[HSE06] Ti4N3 (#139): near-Fermi-level density of states (DOS, window half-width ≈ 0.2 eV) = 0.383 states/eV per atom
[r2SCAN] ZrIrPdAl(1 1 0) surface (#216), film thickness 4.5 Å: near-Fermi-level density of states (DOS, window half-width ≈ 0.2 eV) = 0.695 states/eV per atom
[HSE06] La2Cu3Al(10-10) surface (#194), film thickness 9.6 Å: near-Fermi-level density of states (DOS, window half-width ≈ 0.2 eV) = 0.518 states/eV per atom
[PBEsol] RhPt5(1 1 0) surface (#123), film thickness 7.8 Å (remark: doubtful): near-Fermi-level density of states (DOS, window half-width ≈ 0.2 eV) = 1.747 states/eV per atom
[HSE06] Nb2Mo3 (P4/mmm), (110) surface, 4.5 Å film (remark: doubtful): near-Fermi-level density of states (DOS, window half-width ≈ 0.2 eV) = 1.087 states/eV per atom
[PBEsol+SOC] Hf3Mn2Ag (P4/mmm): near-Fermi-level density of states (DOS, window half-width ≈ 0.2 eV) = 0.807 states/eV per atom
[HSE06] CoGaGe(1 1 0) surface (#216), film thickness 11.8 Å: near-Fermi-level density of states (DOS, window half-width ≈ 0.2 eV) = 0.404 states/eV per atom
[PBEsol] AgCu2Al2(1 0 0) surface (#127), film thickness 10.7 Å: near-Fermi-level density of states (DOS, window half-width ≈ 0.2 eV) = 0.280 states/eV per atom
[r2SCAN] BaPdGe3(1 0 0) surface (#107), film thickness 9.1 Å (remark: doubtful): near-Fermi-level density of states (DOS, window half-width ≈ 0.2 eV) = 0.380 states/eV per atom
[v2-sregTM] Mg2Ga (P-62m), (10-10) surface, 20.1 Å film: near-Fermi-level density of states (DOS, window half-width ≈ 0.2 eV) = 0.318 states/eV per atom
[LDA] Be2Zr(11-20) surface (#191), film thickness 9.5 Å: near-Fermi-level density of states (DOS, window half-width ≈ 0.2 eV) = 1.000 states/eV per atom
[vdW-DF2] MoCoGa(1 1 0) surface (#107), film thickness 13.7 Å: near-Fermi-level density of states (DOS, window half-width ≈ 0.2 eV) = 0.847 states/eV per atom, spin polarization near EF = 19.91 %, largest single-site spin moment (m_max) = 0.492 μ_B
[SG4] Sc4Ru3Si(1 1 0) surface (#123), film thickness 9.1 Å: near-Fermi-level density of states (DOS, window half-width ≈ 0.2 eV) = 0.833 states/eV per atom
[PBEsol] Y4Ga2N, (001)-oriented film, thickness t ≈ 15 Å (ordered-cell indices), Sc substitution at the outermost Y sites: near-Fermi-level density of states (DOS, window half-width ≈ 0.2 eV) = 0.654 states/eV per atom
[HSE06] Sr2Ag2In(1 0 0) surface (#15), film thickness 15.4 Å: near-Fermi-level density of states (DOS, window half-width ≈ 0.2 eV) = 0.491 states/eV per atom
[HSE06] Ti8Si(1 0 0) surface (#139), film thickness 17.2 Å: near-Fermi-level density of states (DOS, window half-width ≈ 0.2 eV) = 0.733 states/eV per atom